Simulation summary

Task: estimate the r2SCAN meta-GGA result for La2EuRhPt2Pb3 (space group Amm2, no. 38).
Answer: heat of formation -0.91 eV atom⁻¹

Q: What does r2SCAN meta-GGA give for KAc(SO4)2 (space group P-1, no. 2)?
A: The heat of formation is -2.32 eV atom⁻¹.